Calculations on Ni2AuCu (Cmmm, orthorhombic) with DFT (PBEsol) yield a net magnetic moment of 0.1 μB per atom. Calculations on AgCuFe2O4 (P-6m2, hexagonal) with SCAN+rVV10 yield a net magnetic moment of 0.8 μB per atom. With LDA+SOC, we obtain for MnSi2 (P6422, hexagonal) (at the lattice parameters of VSi2) a net magnetic moment of 0.3 μB per atom. With r2SCAN meta-GGA, we obtain for TiRhAl2 (I4/mmm, tetragonal) (at 4.5 GPa) a net magnetic moment of 0.3 μB per atom. Calculations on ErAu5 (F-43m) with DFT-LDA yield a net magnetic moment of 0.4 μB per atom. Calculations on GdOCl (P4/nmm) with r2SCAN meta-GGA yield a net magnetic moment of 2.3 μB per atom. Calculations on TaFeIr2 (I-4m2, tetragonal) with DFT-LDA (remark: not the ground state) yield a net magnetic moment of 0.0 μB per atom. Calculations on FeCu4S4 (I-42m, tetragonal) (+3% axial strain in the [001] direction) with HISS yield a net magnetic moment of 0.4 μB per atom. With HSE06+D3(BJ), we obtain for MgVI4 (R-3m, rhombohedral) a net magnetic moment of 0.5 μB per atom. Calculations on NiGaP (F-43m, cubic) (at the lattice parameters of NiAlP) with HSEsol yield a net magnetic moment of 0.0 μB per atom. With HSE06 hybrid DFT, we obtain for Sr2Li2CoO2S2 (I4/mmm) (+1.5% uniaxial strain along [001], other dimensions held) a net magnetic moment of 0.3 μB per atom. With DFT (PBEsol), we obtain for CrMo2Ru6Si3 (Immm, orthorhombic) a net magnetic moment of 0.2 μB per atom. With MVS, we obtain for MnCoPtNi (Pmmm) (+1.5% biaxial strain in the (001) plane, other dimensions held) a net magnetic moment of 1.7 μB per atom. Calculations on Fe5NiGa2 (I4/mmm, tetragonal) (biaxially strained by -3% in the (100) plane) with r2SCAN+rVV10 yield a net magnetic moment of 1.5 μB per atom. With WC, we obtain for MnFe2Ga (Fm-3m, cubic) (at the lattice parameters of MnFe2Si) a net magnetic moment of 0.5 μB per atom. With DFT (PBEsol), we obtain for RuOF (P3m1, trigonal) a net magnetic moment of 0.3 μB per atom.